At the HSE06 level, Sr₂Sc₂O₅ in No. 12 shows a calculated direct band gap of 5.13 eV.

According to r²SCAN, Sc₂BiSe in No. 194 has a ΔH_f of -1.31 eV atom⁻¹.